Simulation summary

We ran PBEsol (partly with r²SCAN force constants) + T-matrix and Boltzmann transport on a S dopant on a C site in 4H-SiC (4H, hex. C site, net charge +2, 1E+20 defects/cc, excl. free-carrier scattering, orientation avg.) (remark: the same calculation in r2SCAN missed its lab check on dopants that give free carriers; the defect's scattering is probably a little low) and found that its LTC at 300 K with the defect modelled solely by changes in interatomic force constants is 321 W m⁻¹ K⁻¹.

When a C dopant on an As site in zinc-blende InAs (1E20 defects/cc, defect charge -1, free-carrier scattering off) is calculated with PBEsol (partly with r²SCAN force constants) + T-matrix and Boltzmann transport (remark: the same calculation in r2SCAN missed its lab check on dopants that give free carriers; the defect's scattering is probably a little low; the host's gap nearly or wholly closes in this functional), the κ$_{ph}$ at 300 K for a 20 nm phonon-boundary scattering length is 2.63 W m⁻¹ K⁻¹, the κ$_{ph}$ at 300 K for a 100 nm phonon-boundary scattering length is 5.26 W m⁻¹ K⁻¹ and the κ$_{ph}$ at 300 K for a 1000 nm phonon-boundary scattering length is 10.1 W m⁻¹ K⁻¹.

When Ca on In's site in ZnInGaO4 [R3m] (ordered model, charge -1, no free-carrier scattering, 1e20 defects/cm³) is calculated with r²SCAN + T-matrix and Boltzmann transport (remark: this method missed its lab check on dopants that give free carriers; the defect's scattering is probably a little low; the real, disordered material conducts heat much less well), the κ$_L$ (⊥ c, 300 K) is 25.1 W m⁻¹ K⁻¹ and the lattice thermal conductivity along the c axis at 300 K is 18.7 W m⁻¹ K⁻¹.

We ran r²SCAN + T-matrix and Boltzmann transport on a Cu interstitial in β-Ga$_2$O$_3$ [No. 12] (charge state +1, free-carrier scattering neglected, directionally averaged) (remark: this method missed its lab check on dopants that give free carriers; the defect's scattering is probably a little low) and found that its 300 K lattice thermal conductivity at a defect density of 1E17 cm-3 is 18.7 W m⁻¹ K⁻¹, its lattice component of the thermal conductivity at 300 K with 1 × 10¹⁸ defects per cm³ is 18.7 W m⁻¹ K⁻¹, its lattice thermal conductivity at 300 K for a defect concentration of 1 × 10¹⁹ cm⁻³ is 18.3 W m⁻¹ K⁻¹, its 300 K lattice thermal conductivity at a defect density of 1E20 cm-3 is 15.5 W m⁻¹ K⁻¹ and its κ$_{ph}$ (T = 300 K, n$_{def}$ = 1 × 10²¹ cm⁻³) is 8.79 W m⁻¹ K⁻¹.

We ran r²SCAN + T-matrix and Boltzmann transport on substitutional Ce in cubic diamond (C) (charge state +2, free-carrier scattering neglected) (remark: this method missed its lab check on dopants that give free carriers) and found that its 300 K lattice thermal conductivity at a defect density of 1E17 cm-3 is 2310 W m⁻¹ K⁻¹, its lattice component of the thermal conductivity at 300 K with 1 × 10¹⁸ defects per cm³ is 2080 W m⁻¹ K⁻¹, its lattice thermal conductivity at 300 K for a defect concentration of 1 × 10¹⁹ cm⁻³ is 1260 W m⁻¹ K⁻¹ and its 300 K lattice thermal conductivity at a defect density of 1E20 cm-3 is 364 W m⁻¹ K⁻¹.

We ran PBEsol (partly with r²SCAN force constants) + T-matrix and Boltzmann transport on Ti on Al's site in wurtzite AlN [P63mc] (charge +1, no free-carrier scattering, 1e20 defects/cm³, averaged over directions) (remark: the same calculation in r2SCAN missed its lab check on dopants that give free carriers; the defect's scattering is probably a little low) and found that its κ$_{ph}$ at 300 K for a 20 nm phonon-boundary scattering length is 31.2 W m⁻¹ K⁻¹, its κ$_{ph}$ at 300 K for a 100 nm phonon-boundary scattering length is 72.6 W m⁻¹ K⁻¹ and its κ$_{ph}$ at 300 K for a 1000 nm phonon-boundary scattering length is 137 W m⁻¹ K⁻¹.

When a C interstitial in α-Al$_2$O$_3$ [No. 167] (q = +4, defect density 1×10²⁰ cm⁻³, without phonon-carrier scattering, orientational average) is calculated with HSE06 (partly with r²SCAN force constants) + T-matrix and Boltzmann transport (remark: the same calculation in r2SCAN missed its lab check on dopants that give free carriers; the defect's scattering is probably a little low), the lattice thermal conductivity κ$_L$ at 300 K with the defect modeled as a massless force-constant perturbation is 27.8 W m⁻¹ K⁻¹.

We ran HSE06 (partly with r²SCAN force constants) + T-matrix and Boltzmann transport on a Sb dopant on a B site in BN [No. 216] (1E20 defects/cc, defect charge +2, free-carrier scattering off) (remark: the same calculation in r2SCAN missed its lab check on dopants that give free carriers; from a small supercell, whose images affect the defect strongly) and found that its phonon thermal conductivity at 300 K with the defect's mass mismatch but unchanged force constants is 346 W m⁻¹ K⁻¹.

When a Rh dopant on an In site in c-In$_2$O$_3$ (In(S$_6$) site, q = 0) is calculated with PBEsol (partly with r²SCAN force constants) + T-matrix and Boltzmann transport (remark: the same calculation in r2SCAN missed its lab check), the 300 K lattice thermal conductivity at a defect density of 1E17 cm-3 is 12.8 W m⁻¹ K⁻¹, the lattice component of the thermal conductivity at 300 K with 1 × 10¹⁸ defects per cm³ is 12.8 W m⁻¹ K⁻¹, the lattice thermal conductivity at 300 K for a defect concentration of 1 × 10¹⁹ cm⁻³ is 12.7 W m⁻¹ K⁻¹, the 300 K lattice thermal conductivity at a defect density of 1E20 cm-3 is 12.3 W m⁻¹ K⁻¹ and the κ$_{ph}$ (T = 300 K, n$_{def}$ = 1 × 10²¹ cm⁻³) is 9.91 W m⁻¹ K⁻¹.

When a W dopant on an Al site in zinc-blende AlP [No. 216] (defect charge +1, spin moment 2 μ$_B$, concentration 1·10²⁰ cm⁻³, neglecting scattering by free electrons and holes) is calculated with r²SCAN + T-matrix and Boltzmann transport (remark: this method missed its lab check on dopants that give free carriers; leaves out scattering by the defect's spin or reorientation), the phonon thermal conductivity at 300 K with the defect's mass mismatch but unchanged force constants is 40.2 W m⁻¹ K⁻¹.

We ran HSE06 (partly with r²SCAN force constants) + T-matrix and Boltzmann transport on substitutional Er in diamond cubic Si [No. 227] (defect charge -1, Er in a relaxed off-site position, scattering by free carriers excluded, 1e20 defects per cm³) (remark: the same calculation in r2SCAN missed its lab check on dopants that give free carriers; from a small supercell, whose images affect the defect strongly; rough, as an atom is too loosely held to be harmonic) and found that its phonon thermal conductivity at 300 K with the defect's mass mismatch but unchanged force constants is 66.3 W m⁻¹ K⁻¹ and its LTC at 300 K with the defect modelled solely by changes in interatomic force constants is 57.2 W m⁻¹ K⁻¹.

We ran PBEsol (partly with r²SCAN force constants) + T-matrix and Boltzmann transport on an In dopant on a Si site in beta-Si$_3$N$_4$ (charge state -1, free-carrier scattering neglected, directionally averaged) (remark: the same calculation in r2SCAN missed its lab check on dopants that give free carriers; the defect's scattering is probably a little low; may not be converged in the phonon mesh; this method makes the pure crystal's conductivity far too high) and found that its 300 K lattice thermal conductivity at a defect density of 1E17 cm-3 is 162 W m⁻¹ K⁻¹, its lattice component of the thermal conductivity at 300 K with 1 × 10¹⁸ defects per cm³ is 154 W m⁻¹ K⁻¹, its lattice thermal conductivity at 300 K for a defect concentration of 1 × 10¹⁹ cm⁻³ is 117 W m⁻¹ K⁻¹ and its 300 K lattice thermal conductivity at a defect density of 1E20 cm-3 is 53.1 W m⁻¹ K⁻¹.